PBEsol predicts that Ir3Ga2Al (P4/mmm) has a density of states within about 0.2 eV of the Fermi level of 0.365 states/eV per atom, a shear modulus (Hill average) of 73.20 GPa, a Young's modulus (Hill average) of 199.7 GPa, an elastic constant C11 of 321.6 GPa, an elastic constant C12 of 202.3 GPa and an elastic constant C13 of 211.9 GPa.
MGGAC predicts that orthorhombic NbRuIrCo (Pmmm) (1.5 GPa) has a density of states within about 0.2 eV of the Fermi level of 0.711 states/eV per atom and a mean Fermi velocity of 4.472 10⁵ m/s.
LDA predicts that MnCo2Ge (Fm-3m) has a density of states within about 0.2 eV of the Fermi level of 0.352 states/eV per atom, a mean Fermi velocity of 4.692 10⁵ m/s, a spin polarisation near the Fermi level of 81.02 % and a largest spin moment on one atom of 2.895 μB. As measured, MnCo2Ge (Fm-3m) has an ordered moment of 3.6 μB (L21, for Mn).
optPBE-vdW gives Ta3PtB4 (Pmmm) a density of states within about 0.2 eV of the Fermi level of 0.414 states/eV per atom.